r2SCAN meta-GGA run on tetragonal Cu4YZn2 (I4/mmm) finished: lattice constant a = 6.394 Å, lattice constant c = 4.943 Å
r2SCAN meta-GGA run on orthorhombic cadmium metastannate, Bi incorporated on the Sn sublattice (Bi_Sn), 25% Bi substitution finished: lattice constant a = 5.672 Å, lattice constant b = 8.031 Å, lattice constant c = 5.543 Å, mean distance from the doped site to its 6 nearest neighbours = 2.199 Å, change in volume per atom = 4.173 %